DFT results

diamond cubic Si (Fd-3m), Ge on Si's site next to Zn on Si's site, charge 0, spin 1, about Cs symmetry, nucleus: Si with 3 Si at 2.33 to 2.35 Å and 1 Zn at 2.44 Å, 3.92 Å from the atom with the most spin, mean of 2 alike; DD-PBE0 on HSE06 geometries (remark: the ground state is unsure); net spin on the atom (in its Voronoi cell): 0.193 electrons
4H-SiC (No. 186), substitutional Mg impurity at the Si site, 4H polytype, charge +1, spin 3/2, on the quasi-cubic site of Si, about C3v symmetry, nucleus: Si with 4 C at 1.86 to 1.88 Å, 1.86 Å from the atom with the most spin, mean of 6 alike; DD-PBE0 on HSE06 geometries; net spin on the atom (in its Voronoi cell): 0.004 electrons
monoclinic HfO2, substitutional Al impurity at the Hf site adjacent to a substitutional N impurity at the O site, charge -1, spin 1/2, on the O site with 3 Hf at a mean 2.08 Å, about C1 symmetry, nucleus: Hf with 6 O at 2.04 to 2.27 Å and 1 N at 2.20 Å, 2.2 Å from the atom with the most spin; r2SCAN on HSE06 geometries (remark: this charge is never the stable one); net spin on the atom (in its Voronoi cell): -0.007 electrons